When Al3Ir4Sn3 (P2/m) is calculated with r2SCAN+rVV10, the near-Fermi-level density of states (DOS, window half-width ≈ 0.4 eV) is 0.278 states/eV per atom.
When Ba substituting for Sc (8-fold site) in Sc5Si3 (P63/mcm) (1 in 20) is calculated with MS-B86bl, the near-Fermi-level density of states (DOS, window half-width ≈ 0.4 eV) is 0.585 states/eV per atom.
We ran r2SCAN meta-GGA on Al6CoNi3W6 (P-6) and found that its near-Fermi-level density of states (DOS, window half-width ≈ 0.4 eV) is 0.774 states/eV per atom.
When Pu4SSe3 (Pm-3m) is calculated with PBEsol+SOC, the near-Fermi-level density of states (DOS, window half-width ≈ 0.4 eV) is 2.424 states/eV per atom, the maximum atom-resolved spin moment is 4.841 μ_B, the largest single-atom μ_orb (magnitude) is 2.196 μ_B and the alloy formation enthalpy from the Fm-3m parent compounds PuSe and PuS is 23.24 meV per atom.
We ran MGGAC on a neutral Ga vacancy in TiCoPtGa (R3m) (32-atom cell) and found that its near-Fermi-level density of states (DOS, window half-width ≈ 0.4 eV) is 0.450 states/eV per atom, its spin polarization ratio near the Fermi energy is -1.70 %, its net spin magnetic moment per cell is 1.373 μ_B and its maximum atom-resolved spin moment is 1.745 μ_B.
We ran HSEsol on an indium-on-silver substitution (6-fold site) in Ag5Y (F-43m) (substituted fraction x = 1/20) and found that its near-Fermi-level density of states (DOS, window half-width ≈ 0.4 eV) is 0.397 states/eV per atom.
We ran AM05 on Li substituting for Zn (site 3 of 3) in La2CuZn4Ga3 (C222) (1 in 12) and found that its near-Fermi-level density of states (DOS, window half-width ≈ 0.4 eV) is 0.462 states/eV per atom.
We ran DFT-LDA on Se4TeV (P-1) and found that its near-Fermi-level density of states (DOS, window half-width ≈ 0.4 eV) is 0.426 states/eV per atom.
We ran vdW-DF3-opt2 on Au2CuSn3 (P6322) and found that its near-Fermi-level density of states (DOS, window half-width ≈ 0.4 eV) is 0.361 states/eV per atom.
When Sc substituting for Mo in beta-MoB2 (R-3m) (1 in 8) is calculated with r2SCAN meta-GGA, the near-Fermi-level density of states (DOS, window half-width ≈ 0.4 eV) is 0.239 states/eV per atom.
When AlPd2Sr (P63/mmc) is calculated with r2SCAN meta-GGA, the near-Fermi-level density of states (DOS, window half-width ≈ 0.4 eV) is 0.416 states/eV per atom.
We ran r2SCAN meta-GGA on an indium-on-silver substitution (11-fold site) in Ag6Al4Y (P-6m2) (substituted fraction x = 1/18) (remark: doubtful) and found that its near-Fermi-level density of states (DOS, window half-width ≈ 0.4 eV) is 0.265 states/eV per atom.
When NbTiV (P4/nmm) is calculated with HSE06 hybrid DFT, the near-Fermi-level density of states (DOS, window half-width ≈ 0.4 eV) is 1.006 states/eV per atom.
We ran DFT (PBEsol) on a neutral W vacancy (next to 2 Ge and 8 Si) in W2GeSi3 (P21/m) (24-atom cell) and found that its near-Fermi-level density of states (DOS, window half-width ≈ 0.4 eV) is 0.152 states/eV per atom.
When a neutral zirconium-on-gold antisite defect in AuInSnZr (Pmmm) (calculated in a cell of 32 atoms) is calculated with DFT (PBEsol), the near-Fermi-level density of states (DOS, window half-width ≈ 0.4 eV) is 0.472 states/eV per atom.
When a neutral Ba interstitial in BaLa4 (I4/mmm) (25-atom cell) is calculated with DFT (PBEsol), the near-Fermi-level density of states (DOS, window half-width ≈ 0.4 eV) is 1.408 states/eV per atom.
We ran DFT (PBEsol) on an arsenic-on-phosphorus substitution in PRhTa (Pnma) (substituted fraction x = 1/8) and found that its near-Fermi-level density of states (DOS, window half-width ≈ 0.4 eV) is 0.560 states/eV per atom.
We ran DFT (PBEsol) on AlN2Zr3 (P63/mmc) and found that its near-Fermi-level density of states (DOS, window half-width ≈ 0.4 eV) is 0.454 states/eV per atom.
We ran MS0 on FeCoSb4 (P2/m) and found that its near-Fermi-level density of states (DOS, window half-width ≈ 0.4 eV) is 0.216 states/eV per atom, its spin polarization ratio near the Fermi energy is -7.88 % and its maximum atom-resolved spin moment is 0.726 μ_B.
When Sr substituting for La (next to 3 S and 3 Se) in La8AsSe4S3 (R-3m) (1 in 16) is calculated with HSE06 hybrid DFT, the near-Fermi-level density of states (DOS, window half-width ≈ 0.4 eV) is 0.383 states/eV per atom.
We ran r2SCAN meta-GGA on a hafnium-on-titanium substitution (6-fold site) in Nb3Si4Ti3 (Amm2) (substituted fraction x = 1/9) and found that its near-Fermi-level density of states (DOS, window half-width ≈ 0.4 eV) is 0.368 states/eV per atom.
When La4Cu8Ge2Sb5P (I-42m) is calculated with r2SCAN+SOC, the near-Fermi-level density of states (DOS, window half-width ≈ 0.4 eV) is 0.207 states/eV per atom.
When a platinum-on-nickel substitution in L12 MnNi3 (substituted fraction x = 1/24) is calculated with HSE06 hybrid DFT, the near-Fermi-level density of states (DOS, window half-width ≈ 0.4 eV) is 0.373 states/eV per atom, the spin polarization ratio near the Fermi energy is -39.53 %, the net spin magnetic moment per cell is 46.87 μ_B and the maximum atom-resolved spin moment is 3.973 μ_B.
We ran r2SCAN+rVV10 on Co16Al15W (Fm-3m) and found that its near-Fermi-level density of states (DOS, window half-width ≈ 0.4 eV) is 0.419 states/eV per atom, its spin polarization ratio near the Fermi energy is 50.73 % and its maximum atom-resolved spin moment is 0.550 μ_B.